Simulation summary

1. YAgTe2 (space group P-421m): r2SCAN+rVV10 magnetization M 0.00 μB per atom
2. B1 Pt2 Sr1 (space group P6₂22, hexagonal), (101̄2)-oriented surface: r2SCAN surface formation energy 1.14 J/m^2
3. Ag1 Al5 S8 (space group F4̄3m, cubic), (311)-oriented surface: r2SCAN surface formation energy 0.51 J/m^2
4. InTeS (space group P21/c): G0W0@r2SCAN computed direct–fundamental quasiparticle gap difference (G₀W₀, electron–hole interaction neglected) 0.18 eV
5. Mg2 O4 V1 (space group I4₁/amd, tetragonal), (110)-oriented surface: r2SCAN (remark: may be polar) surface formation energy 1.83 J/m^2
6. Fe3Pt4Al (space group Pmmm), (111) surface: r2SCAN work function φ 4.67 eV
7. Ca1 Co1 N1 (space group P4₂/mmc, tetragonal): r2SCAN volume 14.9 Å3/atom
8. Ag1 As1 Ca1 O4 (space group Cmcm, orthorhombic): HSE06 computed direct band gap 4.10 eV
9. O12 Sc4 Zr3 (space group P1̄, triclinic): r2SCAN bulk modulus K 193 GPa
10. As2 In2 O1 Rb2 (space group P6₃/mmc, hexagonal), (112̄0)-oriented surface: r2SCAN+rVV10 surface formation energy 0.60 J/m^2
11. rock-salt ThC: PBEsol shear modulus G 75 GPa, Young's modulus 191 GPa
12. α-Ti₃AlC₂: r2SCAN crystal density 4.25 g cm⁻³, decomposition energy (negative if stable) -9 meV per atom, E_coh 6.36 eV/atom, density of states at the Fermi energy 0.28 per eV per atom; vs measured: density 4.2 g/cm³ (312 MAX phase)